At the GGA-PBEsol level, (La, Ga) co-substituted perovskite SrTiO3 (2 La on Sr sites and 2 Ga on Ti sites per 8 formula units) (one quasi-random cell, stress-free, space group Cm, pseudocubic axes a ≤ b ≤ c, single domain at 0 K and fixed strain) (remark: the same calculation in r2SCAN+rVV10 missed its lab check; functionals disagree on whether it's polar; seems to include a switch that may be irreversible; the cell is polar, so this may be a frozen ferroelectric's response; omits the quantum motion that keeps real SrTiO3 non-polar) shows a relative permittivity ε_r in the a direction from the D–E chord between ±1 MV/cm of 160, an electric-field-induced polarisation at 1 MV/cm along the stiffer of the ±a directions of 10.84 μC cm⁻², a W_st (1 MV/cm, E ∥ a, stiffer sense) of 4.29 J/cm³, a P(1 MV/cm) − P(0) along a in the softer sense of 17.27 μC cm⁻² and an energy-storage density W at E = 1 MV/cm (E ∥ a, softer sense) of 4.13 J/cm³.

According to transition-state theory on r2SCAN+rVV10, one HCl molecule in a-SiO2 with a low mass density (at the bottleneck of one simulation cell, within a ring of 8 Si and 8 O, centered 2.35 Å from the nearest atom of the unperturbed glass, shortest contact H···O 1.83 Å) (remark: not checked against measurements; the glass is a bond-switching model; the top is approximate, as no saddle converged; uncertain by an order of magnitude or more; a real film may be far more permeable) has a base-10 logarithm of the gas permeability of that cell in mol/(m·s·Pa) at 200 °C in the dilute limit of -23.0, a base-10 logarithm of the gas permeability of that cell in mol/(m·s·Pa) at 400 °C in the dilute limit of -20.7 and a base-10 logarithm of the gas permeability of that cell in mol/(m·s·Pa) at 900 °C in the dilute limit of -18.3.

At the harmonic transition-state theory on rev-vdW-DF2 level, the reaction SiHCl3* → SiCl3* + H* on Si-terminated IrSi(011) (axes b < a < c) (remark: this method missed its lab check on barriers) shows a log10 k_fwd (s⁻¹) at 200 °C of 11.7, a log10 k_fwd (s⁻¹) at 300 °C of 11.7, a log10 k_fwd (s⁻¹) at 400 °C of 11.8, a log10 of the reverse rate coefficient in s⁻¹ per surface site at 300 °C, for unit coverages of the reacting species of 0.0 and a reactive sticking coefficient at 300 °C (log10) of -0.5.

According to LAK on r2SCAN geometries, a Ga atom (neighbours O at 1.93, 1.94, 1.98, 2.03 and 2.12 Å; nearest metal Ga at 2.99 Å; 4.5 Å from the defect) at an O vacancy (charge +1; the missing O was bonded to 3 Ga; nearest metals Ga at 1.7 Å, Ga at 1.9 Å, Ga at 2.1 Å, Ga at 3.0 Å and Ga at 3.5 Å) in a-Ga2O3 (remark: not checked against measurements; a learned potential made the glass; the isotropic part lacks core polarization; this form is never the stable one in HSE06) has an A_iso(⁶⁹Ga) of 83.0 MHz, a ⁶⁹Ga hyperfine tensor principal component with the smallest absolute value of 79.0 MHz, a ⁶⁹Ga hyperfine tensor eigenvalue of second-largest magnitude of 79.0 MHz and a largest-magnitude principal value of the ⁶⁹Ga hyperfine tensor of 92.0 MHz.

At the scalar-relativistic Hartree-Fock level, an isolated Ca⁰–Sc⁰ atom pair (lowest unrestricted SCF solution located) (remark: unlike r2SCAN's) shows a net unpaired electron count at an internuclear distance of 0.4 Å of 3, a net unpaired electron count at an internuclear distance of 1.8 Å of 1, a net unpaired electron count at an internuclear distance of 2 Å of 1, a net unpaired electron count at an internuclear distance of 2.2 Å of 1 and a net unpaired electron count at an internuclear distance of 2.4 Å of 1.

At the optB86b-vdW level, an antiparallel bilayer of PtSe2 on HfS2 sliding from AbC AcB to AbC BaC stacking (sites lettered from the bottom, anions in capitals, strained to a common lattice) (remark: not checked against measurements; sensitive to the choice of valence shells) shows an interlayer binding energy (in AbC AcB stacking) of 21.36 meV/Å², a sliding barrier (out of AbC AcB stacking) of 21.94 meV per unit cell, a sliding barrier per area (out of AbC AcB stacking) of 1.892 meV/Å², a sliding barrier (out of AbC BaC stacking) of 6.77 meV per unit cell and a peak interlayer shear stress (out of AbC AcB stacking) of 380 MPa.

According to HSE06 on r2SCAN geometries, an O atom (neighbours Ga at 1.78 Å (which has 3 O), Zn at 1.90 Å (4 O), In at 2.10 Å (5 O); 2.86 Å from the defect) at an O vacancy (charge +1; the missing O was bonded to 1 In and 2 Ga; nearest metals Ga at 1.8 Å, Ga at 1.8 Å, In at 2.3 Å, Zn at 3.1 Å and Ga at 3.4 Å) in amorphous In-Ga-Zn-O (In:Ga:Zn = 1:1:2) (remark: a learned potential made the glass; this form is never the stable one in HSE06) has an integrated s spin density within the atom's PAW sphere of 0.003 electrons and a p-orbital spin population in the atom's PAW sphere of 0.042 electrons.

At the r2SCAN+rVV10 level, single Cr atom on freestanding 1T-PtSe2 monolayer with one Se vacancy in the top Se layer (adsorbed state for incidence from below) (remark: this method missed its lab check) shows a z − z_mid, with z_mid the mid-plane of the sheet of -2.69 angstrom.

According to r2SCAN with spin–orbit coupling, LaAuBi2 [P4/nmm, no. 129] (after r2SCAN structural relaxation) (remark: without dispersion, so weakly bound layers or chains may lie too far apart) has a ballistic-limit conductance per cross-sectional area, current crossing the (001) plane of 0.145 ×10¹⁵ S/m², a ballistic-limit conductance per cross-sectional area, current crossing the (100) plane of 0.255 ×10¹⁵ S/m², a ballistic-limit conductance per cross-sectional area, current crossing the (110) plane of 0.243 ×10¹⁵ S/m², a ballistic-limit conductance per cross-sectional area, current crossing the (101) plane of 0.240 ×10¹⁵ S/m² and a ballistic-limit conductance per cross-sectional area, current crossing the (111) plane of 0.234 ×10¹⁵ S/m².

At the DFT-LDA level, wurtzite AlN with In on 8.33% of the cation sites ((0001) film at -3% biaxial strain, one quasi-random Al44In4N48 cell, uniform polarization reversal through the layered hexagonal structure) (remark: not checked against measurements) shows a ferroelectric switching barrier of 720.5 meV per formula unit, a ΔE between final and initial polarization states, E_final − E_initial, with dopants kept on their original sites of 0.0 meV per formula unit and a ½ΔP on switching, c-axis component of 149.3 μC cm⁻².

At the r²SCAN level, an In atom (bonded to 5 O; 2.48 Å from the defect) at interstitial H (charge -1; as H on metal; nearest metals In at 1.8 Å, In at 2.5 Å, In at 2.9 Å, Zn at 3.3 Å and Zn at 3.5 Å) in amorphous In-Ga-Zn-O (In:Ga:Zn = 4:1:1) (remark: not checked against measurements; a learned potential made the glass; usually not the lowest form at this charge; includes a lasting rearrangement of the glass; without the cell's charged background, about 0.2 eV higher per unit of positive charge; with the core hole its sign may differ) shows an In 1s binding energy shift in the initial-state approximation, relative to the In mean in the pristine film of -0.01 eV and a defect-induced initial-state shift in the In 1s binding energy of the same atom of -0.23 eV.

At the HSE06 on r2SCAN geometries level, an O atom (bonded to 2 Ga and 1 Zn; 2.94 Å from the defect) at an O vacancy (charge 0; the missing O was bonded to 3 Ga; nearest metals Ga at 1.5 Å, Ga at 1.7 Å, Ga at 2.6 Å, Ga at 3.4 Å and Zn at 3.4 Å) in amorphous In-Ga-Zn oxide (In:Ga:Zn = 1:2:1) (remark: such values missed their lab check; a learned potential made the glass) shows a C_Q(¹⁷O) of 5.92 MHz.

According to r²SCAN, [1-100](11-28) STGB of hcp Zr (remark: this method missed its lab check; r2SCAN puts another bulk phase lower; may depend on the cell's size; the boundary is a wide layer) has an E_GB of 0.631 J m⁻² and a grain boundary expansion (excess volume per unit area) of -0.02 angstrom.

At the r2SCAN + T-matrix and Boltzmann transport level, Si incorporated on the As sublattice in c-BAs (q = -1, defect density 1×10²⁰ cm⁻³, without phonon-carrier scattering) (remark: this method missed its lab check on dopants that give free carriers) shows an average phonon-defect relaxation rate 1/τ at 1.5 THz, mass mismatch only of 0.083 ns⁻¹, an average phonon-defect relaxation rate 1/τ at 2 THz, mass mismatch only of 0.26 ns⁻¹, an average phonon-defect relaxation rate 1/τ at 3 THz, mass mismatch only of 1.3 ns⁻¹, an average phonon-defect relaxation rate 1/τ at 4 THz, mass mismatch only of 4.9 ns⁻¹, an average phonon-defect relaxation rate 1/τ at 6 THz, mass mismatch only of 33 ns⁻¹ and an average phonon-defect relaxation rate 1/τ at 8 THz, mass mismatch only of 53 ns⁻¹.

At the transition-state theory on r2SCAN+rVV10 level, the reaction AlMe2(OiPr) → C5H12AlO* + H* (by C-H scission; AlMe2(OiPr) = isopropoxodimethylaluminium) on bare Cu(111) (0.88 nm² cell, gas at 10 Pa) (remark: this method missed its lab check on sticking probabilities) shows an Arrhenius activation energy E_a with the adsorbed state as initial state, T = 250 °C of 0.67 eV, a log₁₀ of the Arrhenius prefactor for the surface reaction starting from the adsorbed state, in s⁻¹, at 250 °C of 12.8, a log10[k(250 °C)/s⁻¹] for the adsorbed precursor state reacting of 6.4, a log10(k_rev/s⁻¹) at 250 °C of 10.4 and a log10 of the reaction probability per impingement at T = 250 °C of 0.0.

At the PBE0-D3(BJ)//ωB97X-D3(BJ) level, SiClI⁺ formation from gas-phase SiFClI (e⁻ + SiFClI → SiClI⁺ + F + 2e⁻) (remark: not checked against measurements) shows a thermodynamic threshold (T = 0 K) of 13.63 eV.

According to ωB97M-V/SMD//B3LYP-D4, the aqueous cleavage of the Si-O bond of Si(NH2)2(OH)-OSiH3 (a cluster model of silicon oxynitride) by acid hydrolysis with H3O⁺ (3 further explicit waters, etchant at 1 mol/L, associative path) (remark: this method missed its lab check) has a TS4 Gibbs free energy w.r.t. reactants at infinite separation (Si–O bond making, 25 °C) of -30.5 kJ/mol, a G_rel of the 4th intermediate (adduct, 25 °C, separated reactants as reference) of -42.4 kJ/mol, a free energy ΔG of the fifth activated complex (3 hydrogen transfers) relative to the separate reactants at 25 °C of -12.8 kJ/mol, a G(fifth intermediate, adduct) − G(separated reactants) at 25 °C of -20.3 kJ/mol, a TS6 Gibbs energy vs. free reactants (Si-O bond rupture, 25 °C) of -14.2 kJ/mol and a relative Gibbs energy of the post-reaction complex (25 °C, separated reactants as zero) of -56.7 kJ/mol.

At the r2SCAN+rVV10 level, an M-phase (P21/c) HfO2 (011) film with 4 layers of metal ions and vacuum on both sides (uncovered surfaces) (remark: not checked against measurements; the k-mesh can miss a band edge) shows an E_ea relative to the bulk conduction-band edge (mean of both sides) of 1.84 eV.

At the PBE0-D3(BJ)//ωB97X-D3(BJ) level, the reaction Sb(NH2)2(g) + e⁻ → Sb(NH2)(g) + NH2⁻(g) (remark: not checked against measurements; a ground state's spin is unsure) shows a thermodynamic threshold (T = 0 K) of 2.01 eV.

According to LAK on r2SCAN geometries, an O atom (bonded to 2 In and 2 Ga; 3.37 Å from the defect) at interstitial H (charge -1; as H on metal; nearest metals In at 1.8 Å, In at 2.7 Å, In at 2.7 Å, In at 3.1 Å and In at 3.1 Å) in amorphous In-Ga-Zn-O (In:Ga:Zn = 10:1:1) (remark: such values missed their lab check; a learned potential made the glass; usually not the lowest form at this charge; the sign means little, as η is near 1) has a C_Q(¹⁷O) of 1.36 MHz.

According to optB86b-vdW, bilayer HfS2 (antiparallel, AbC AcB stacking) (under +2% biaxial strain, stacking listed bottom to top, anions in uppercase) (remark: not checked against measurements) has a change in electrostatic potential from the bottom vacuum to the top vacuum of 25.7 mV, an interlayer shear phonon frequency with the layers treated as rigid of 13.5 1/cm, a wavenumber of the rigid-layer breathing mode of 31.0 1/cm and a difference in mean electrostatic potential at the atomic sites (upper layer minus lower) of 19.3 mV.

According to r2SCAN+rVV10, the reaction Me* → CH2* + H* (ligand's decomposition on a metal; following CH4 → Me* + H) on bare Ru(0001) (1.01 nm² cell) has a R(C-H) in the transition-state geometry, bond broken of 1.58 angstrom and a lower bound on ν_imag at the transition state of 850 1/cm.

At the PBE0-D3(BJ)//ωB97X-D3(BJ) level, the gas-phase ion-pair formation e⁻ + InF(NH2) → In(NH2)⁺ + F⁻ + e⁻ (remark: not checked against measurements) shows a thermodynamic threshold (T = 0 K) of 7.70 eV.

According to GGA-PBEsol, Li migration by the interstitial mechanism in θ-Al2O3 [C2/m] (path: the lowest for long-range travel along one line, charge +1) (remark: not checked against measurements) has a lowest principal value of the migration dipole tensor, P_saddle − ⟨P_ground⟩ with the ground state averaged over its orientations (positive when it dilates the lattice) of -2.3 eV, a ΔP_2 (ΔP_1 ≤ ΔP_2 ≤ ΔP_3), principal values of the saddle-point elastic dipole minus the orientation-averaged ground-state dipole, positive = expansive of -0.5 eV and a maximum eigenvalue of the elastic dipole difference P_saddle − ⟨P_gs⟩, with ⟨ ⟩ the average over orientations (positive = expansive) of 4.9 eV.